First-principles data

| Crystal | Symmetry | System | Method | Result |
|---|---|---|---|---|
| In₄PSb₃ (112̄0) | R3m, No. 160 | film thickness 11.2 Å | PET-OMAD-S (machine-learned potential) | γ_surf 0.40 J m⁻² |
| Fe₂LaSi | - | (112̄0)-oriented film, ca. 8 Å thick, in the ordered crystal's own setting, outermost Fe sites occupied by Mn | r2SCAN meta-GGA | density of states N(E) averaged over approximately E_F ± 0.2 eV 0.720 states/eV per atom; spin polarization around the Fermi energy -18.51 %; largest local spin magnetic moment μ_spin 3.880 μ_B |